Calculated properties

silicon (Fd3̄m), γ-line for a rigid shift of 1/2[11̄0] on the (111) plane, shuffle set, p = 2×10²⁰ cm⁻³
functional: LDA on r²SCAN geometries
remark: not checked against measurements
unstable SFE with both in-plane and out-of-plane relaxation: 1416 mJ/m²